DFT results

β-platinous iodide | r2SCAN+D4 | density: 6.93 g/cm³; vs expt.: density 7.65 g/cm³
KLa₂CuTeS₃ (space group Cmcm, #63), element: Cu | DFT (PBEsol) | lowest frequency by PBEsol among the optical phonons at the zone's centre and the waves that double the cell: 21 cm⁻¹